Within r2SCAN, Rb5Ge2H4 (space group P-1) is found to have a mean atomic volume of 41.7 Å3/atom.

orthorhombic IrMnO4 (space group Cmmm, No. 65) was studied in r2SCAN, where its mean atomic volume equals 10.1 Å3/atom.

ScPd2Sb (space group Fm-3m) was studied in r2SCAN+rVV10, where its mean atomic volume equals 17.5 Å3/atom.

monoclinic O3Rb3Tl (space group C2/m, No. 12) was studied in r2SCAN, where its mean atomic volume equals 22.8 Å3/atom.

monoclinic S2Sb5Se5 (space group C2/m, No. 12) was studied in r2SCAN+rVV10, where its mean atomic volume equals 27.0 Å3/atom.

orthorhombic N2SiTi4 (space group Cmcm, No. 63) was studied in r2SCAN, where its mean atomic volume equals 12.1 Å3/atom.

Within r2SCAN, Ti2NbWC4 (space group P2/m) is found to have a mean atomic volume of 10.4 Å3/atom.

Within r2SCAN, CaPt3O7 (space group R-3) is found to have a mean atomic volume of 14.2 Å3/atom.

Within r2SCAN, tetragonal Al4MgP6Si (space group P-421m, No. 113) is found to have a mean atomic volume of 20.6 Å3/atom.

monoclinic SeSiTe (space group C2/m, No. 12) was studied in r2SCAN+rVV10, where its mean atomic volume equals 31.6 Å3/atom.

RuOsGa2Al2 (space group P4/mmm) was studied in r2SCAN, where its mean atomic volume equals 13.8 Å3/atom.

Within r2SCAN, monoclinic Al3Ba2GaS8 (space group Pm, No. 6) is found to have a mean atomic volume of 25.8 Å3/atom.

Within r2SCAN, monoclinic Ag2Cd3HgO24Sr4V6 (space group C2/c, No. 15) is found to have a mean atomic volume of 13.9 Å3/atom.

trigonal Ba2CuNi2 (space group P-3m1, No. 164) was studied in r2SCAN, where its mean atomic volume equals 28.4 Å3/atom.

Within r2SCAN, orthorhombic Fe2Te2Tl (space group Cmmm, No. 65) is found to have a mean atomic volume of 25.7 Å3/atom.

tetragonal In2Ru3Sb5 (space group I4/mmm, No. 139) was studied in r2SCAN+rVV10, where its mean atomic volume equals 20.6 Å3/atom.